[PBEsol] ordered Sn0.5Ge0.5 (Fmmm), +1.2% shear, axes [100] and [010]: electronic density of states near the Fermi level (within about 0.2 eV) = 0.378 states/eV per atom, mean Fermi speed = 9.145 10⁵ m/s
[PBEsol] HfZrTi2Si4 (Pmmm): ΔHf = -0.57 eV atom⁻¹
[r2SCAN] Hf6TaNbC8 (C2/m), ε_biax = -3% in the (001) plane: maximum first-shell bond length around hafnium = 2.301 Å, out-of-plane strain normal to (001) = 1.612 %
[PBE] HfVN2 (P-6m2): V/N = 10.2 Å³/atom
[PBE] Al2CoCu (P4/mmm), +1.6% uniaxial strain parallel to [110]: electronic density of states near the Fermi level (within about 0.2 eV) = 0.516 states/eV per atom, mean Fermi speed = 4.245 10⁵ m/s
[rev-vdW-DF2] ordered MoS0.5Se1.5 (Pmn21) (remark: doubtful): CBM effective mass = 0.57 m_e
[revPBE] Ba2MnNiO6 (P4/mmm): net magnetization = 0.41 Bohr magnetons per atom
[PET-OMat-S (machine-learned potential)] RhAgCd2 (Fm-3m), in the unit cell of AuAgCd2 (remark: without LO-TO splitting): highest Γ-point phonon frequency = 122 cm-1
[GFN1-xTB (tight binding)] GeSi7 (Amm2), +1% uniaxial strain along [001]: E_strain = 0.597 meV/atom, σ (uniaxial, tension positive) = 0.875 GPa
[PBEsol] LaNi5 (P6/mmm), in the unit cell of LaZn5: net magnetization = 0.28 Bohr magnetons per atom
[PBEsol] CoNi3Si8 (Pm-3m): V/N = 12.8 Å³/atom
[PBEsol] Ni3Cu3Al2 (P-4m2), ε_biax = -1.5% in the (110) plane: V/N = 11.2 Å³/atom